Within DD-RSH-CAM with spin-orbit coupling, orthorhombic SnGeSe₂ in Pmc2₁, orthorhombic is found to have a calculated excess of the least direct gap over the band gap by DD-RSH-CAM of 0.32 eV. LiBH4 in Cmc21 was studied in DD-RSH-CAM, where its calculated excess of the least direct gap over the band gap by DD-RSH-CAM equals 0.29 eV. rhombohedral MgAl₂TiO₆ in R3, rhombohedral was studied in DD-RSH-CAM, where its calculated excess of the least direct gap over the band gap by DD-RSH-CAM equals 0.04 eV. Within DD-RSH-CAM with spin-orbit coupling, trigonal Na₂GeP₂S₆ in P312, trigonal is found to have a calculated excess of the least direct gap over the band gap by DD-RSH-CAM of 0.32 eV. tetragonal CaAl₂Se₄ in I422, tetragonal was studied in DD-RSH-CAM with spin-orbit coupling, where its calculated excess of the least direct gap over the band gap by DD-RSH-CAM equals 0.04 eV. tetragonal γ-LiAlO₂ was studied in DD-RSH-CAM, where its calculated excess of the least direct gap over the band gap by DD-RSH-CAM equals 0.00 eV. tetragonal Cs₂ZnSiO₄ in I4̄, tetragonal was studied in DD-RSH-CAM with spin-orbit coupling, where its calculated excess of the least direct gap over the band gap by DD-RSH-CAM equals 0.00 eV. BaAl2Se2S2 in C2 was studied in DD-RSH-CAM with spin-orbit coupling, where its calculated excess of the least direct gap over the band gap by DD-RSH-CAM equals 0.00 eV. hexagonal Rb₂Se in P6̄2m, hexagonal was studied in DD-RSH-CAM with spin-orbit coupling, where its calculated excess of the least direct gap over the band gap by DD-RSH-CAM equals 0.00 eV.